Computed values

Compound & Space group & System & Functional & Computed band gap [eV] \\
\hline
Zn4SeSPo2 & I-4 & +3% uniaxial strain along [110], other dimensions held & HSE06 & 1.09 \\
Zn2SrCl6 & C2/m & - & HSE06 & 5.91 \\
TaNb3Ru4 & Imm2 & - & PBEsol & 0.00 \\
Ta2MoPd & P4/mmm & - & HSE06 & 0.00 \\